Calculated properties

Au2SiTe3 (space group Cmc21)
functional: HSE06+D3
ρ: 7.088 g cm⁻³
average nearest-neighbor distance ⟨d_NN⟩: 2.536 angstrom
a-axis lattice constant: 12.69 angstrom
b lattice parameter: 8.605 angstrom
lattice parameter c: 6.906 angstrom
average distance from the Te site to its first coordination shell: 2.556 angstrom

BaTaBiO₆ (space group No. 149)
functional: r2SCAN0+SOC
mean atomic volume: 16.3 Å³ per atom

HfTiSi2S8 (space group I-4m2)
functional: DFT (PBEsol)
remark: doubtful
static dielectric constant ε_0: 18.6

Ru4PtNi (space group Cmmm)
functional: HSE06 hybrid DFT
mean atomic volume: 13.2 Å³ per atom

Mn₃Al (space group No. 225)
functional: WC
remark: not the ground state
DOS within ~0.2 eV of E_F: 1.224 states/eV per atom
mean carrier speed at the Fermi energy: 1.419 10⁵ m/s
spin polarisation near the Fermi level: 59.49 %
maximum site-projected spin moment: 2.709 Bohr magnetons

In₂Ga₂STeSe₂ (space group No. 6)
functional: HSE06+D3(BJ)
theoretical band gap E_g: 1.22 eV

VSiC₂ (space group No. 31)
functional: HSE06 hybrid DFT
remark: doubtful: a missing or small moment may come from starting with too little spin, or none
DOS within ~0.2 eV of E_F: 0.296 states/eV per atom

WAlO₄ (space group No. 65), +3.6% biaxial strain in the (010) plane
functional: MACE-MPA-0 (machine-learned potential)
remark: doubtful: it relaxed to a cell whose proportions differ from the given one's by over 8%; without LO-TO splitting
maximum zone-center phonon frequency (no LO-TO splitting): 682 cm⁻¹

V2O2IBr3 (space group P1)
functional: TM
maximum site-projected spin moment: 1.027 Bohr magnetons

MgGa2Se2Te2 (space group C2)
functional: vdW-DF-cx
remark: doubtful: it includes the strain energy of another functional's geometry
formation energy from the elements: -0.59 eV per atom

CsRbK4Te2H2 (space group I4/mmm)
functional: revTPSS
m_h* (harmonic average over directions): 0.777 mₑ

A15 V₃Au, -1.2% biaxial strain in the (001) plane
functional: PBEsol+SOC
remark: doubtful: the average over energy may be far from the value at the Fermi level itself, and can even change the other way
DOS within ~0.2 eV of E_F: 1.755 states/eV per atom

Hf₂AgCu (space group No. 123)
functional: LAK
DOS within ~0.2 eV of E_F: 0.993 states/eV per atom
mean carrier speed at the Fermi energy: 4.197 10⁵ m/s

In₄AlPAs₄ (space group No. 160), -2% uniaxial strain along [11-20]
functional: r2SCAN meta-GGA
theoretical band gap E_g: 0.52 eV

GaPbIO6 (space group P312), +0.5% biaxial strain in the (0001) plane
functional: r2SCAN meta-GGA
mean atomic volume: 14.0 Å³ per atom

CdAlSbSe (space group R3m)
functional: optB86b-vdW
theoretical lowest direct bandgap: 0.389 eV